TiP-type HfAs (space group P6_3/mmc) was studied in DFT (r2SCAN), where its ρph(300 K) along the most conductive axis equals 31.81 μΩ cm, its ρ_max/ρ_min over crystal directions equals 1.68, its phonon-limited resistivity at 77 K from the Ziman formula (r2SCAN) equals 6.57 μΩ cm, its r2SCAN phonon-limited TCR at room temperature equals 0.355 % per K, its Drude momentum relaxation time at room temperature calculated with r²SCAN equals 14.0 fs and its ħω_p (r²SCAN) equals 3.08 eV.

Within phonons alone in PBEsol, at 300 K, Li2PdAl (space group F-43m) is found to have an electronic mean free path ℓ at room temperature of 11.8 nm.

PbHfO3 (space group R3c) was studied in DFT (r2SCAN), where its optical dielectric constant calculated with r2SCAN equals 5.42.

RaAgCoF6 (space group F-43m) was studied in r²SCAN+U, where its volume per atom equals 14 A^3/atom.

CsAlTiO4 (space group Imm2) was studied in DFT (r2SCAN), where its volume per atom equals 18 A^3/atom.

Within DFT (r2SCAN), Be4H3Cl5 (space group P2) is found to have a volume per atom of 17 A^3/atom.

NaSrPt2H6 (space group P4/mmm) was studied in DFT (PBEsol), where its logarithmic average phonon frequency ω_log equals 68.3 meV, its defect-free London length λL equals 34 nm, its intrinsic coherence length ξ0 equals 1389 nm, its superconducting gap anisotropy on the Fermi surface equals 69 % and its λ⟨ω²⟩ equals 3405 meV².

GeAs4Te7 (space group P-3m1) was studied in r²SCAN with independent particles and optB86b-vdW's gap, where its ion-clamped dielectric constant within the independent-particle approximation (IPA) equals 85.24 and its polarization anisotropy of the absorption onset equals 0.00 eV.

Within DFT (r2SCAN), PbHgBr3 (space group C2/m) is found to have an electron density-of-states effective mass of 1.93 m_e, a smallest principal value of the conduction-band effective mass tensor of 0.69 m_e, a largest principal value of the conduction-band effective mass tensor of 1.40 m_e, an energy separation to the next conduction band at the CBM of 1.63 eV, a hole DOS mass of 5.45 m_e and a mh* along the lightest direction of 1.01 m_e.

Within r²SCAN+D4, CuHgAlCl6 (space group C2) is found to have a ΔEf of -1.2 eV atom⁻¹.

(NO2)BF4 (space group I-4) was studied in optB86b-vdW, where its theoretical smallest direct gap equals 3.11 eV.

LuWSe2Br3 (space group C2) was studied in r²SCAN+rVV10, where its total magnetic moment per atom equals 0.0 μ_B/atom.

CaTh2N2H4 (space group Imm2) was studied in DFT (r2SCAN), where its ΔEf equals -1.1 eV atom⁻¹.

SrCoP (space group P63/mmc) was studied in DFT (r2SCAN), where its density ρ equals 4.75 g/cm^3 and its cohesive energy Ec equals 4.00 eV atom⁻¹.

Within r²SCAN+rVV10, from the optical spectrum, Cs4PtAu3 (space group P2/m) is found to have an ωp,intra of 2.96 eV.

CaZn3 (space group P6_3/mmc) was studied in DFT (r2SCAN), where its ΔEf equals -0.2 eV atom⁻¹.

ReNCl4 (space group I4) was studied in hybrid DFT (HSE06), where its theoretical smallest direct gap equals 2.04 eV.

Within G0W0 with spin-orbit coupling, IBr (space group Cmcm) is found to have a theoretical band-gap energy of 2.9 eV.

NaSbP2Se6 (space group R3) was studied in r²SCAN+rVV10, where its volume per atom equals 26 A^3/atom.

alpha-AgVO3 was studied in G0W0 from r²SCAN, where its theoretical smallest vertical QP gap minus fundamental QP gap (G₀W₀ without e–h interaction) equals 0.22 eV.

K3AsSe3 (space group P2_13) was studied in DFT (r2SCAN), where its electronic part of the relative permittivity (εel) equals 3.85.

Within DFT (r2SCAN), Mg2Be2As3 (space group R-3m) is found to have a room-temperature resistivity of 63 μΩ cm.

Within an independent-particle absorption spectrum (r²SCAN, shifted to HSE06's gap), α-PbO2-type SnO2 (space group Pbcn) (gap: HSE06, wavelength: 589, thickness: 500) is found to have a reciprocal dispersive power of 27.8.

Within hybrid DFT (HSE06), BiHg2BeF7 (space group Pc) is found to have a theoretical band-gap energy of 4.8 eV.

Within r²SCAN+rVV10, SrCa2Sb2 (space group P-3m1) is found to have a volume per atom of 36 A^3/atom.

Within DFT (PBEsol), Ba2TiO4 (space group C2/m) is found to have a total magnetic moment per atom of 0.0 μ_B/atom.

Within r²SCAN, for the best-conducting or the mean polarisation, Sc6Ru7Al16 (space group Fm-3m) (remark: above a zero of ε1 at 0.53 eV that is too damped to count) is found to have an energy ħω_pl of the lowest plasma resonance (highest-conductivity or mean polarisation) of 18.55 eV.

I2O5 (space group C2) was studied in DFT (r2SCAN), where its total magnetic moment per atom equals 0.0 μ_B/atom.

HfCd (space group P4/nmm) was studied in DFT (r2SCAN), where its ΔEf equals -0.1 eV atom⁻¹.

ZnAl2SnAs4 (space group I-4) was studied in DFT (r2SCAN), where its density ρ equals 4.65 g/cm^3, its formation energy with respect to competing phases equals 5 meV per atom and its cohesive energy Ec equals 3.36 eV atom⁻¹.

Na5BiMo4O16 (space group I4_1/a) (temperature: 300) was studied in DFT (r2SCAN), where its max. principal κL (300 K, BTE, r2SCAN) equals 1.14 W/mK, its isotope-pure κph at room temperature, averaged over directions (BTE, r2SCAN) equals 1.09 W/mK, its r2SCAN BTE 4ph share of heat-carrying phonon scattering at room temperature equals 10 % and its thermal-conductivity-weighted median phonon mean free path at room temperature from r2SCAN BTE calculations equals 15.0 nm.

TlCrS2 (space group R3m) was studied in DFT (r2SCAN), where its electron density-of-states effective mass equals 1.06 m_e, its smallest principal value of the conduction-band effective mass tensor equals 0.47 m_e, its largest principal value of the conduction-band effective mass tensor equals 0.59 m_e, its energy separation to the next conduction band at the CBM equals 1.74 eV, its hole DOS mass equals 0.60 m_e and its mh* along the lightest direction equals 0.28 m_e.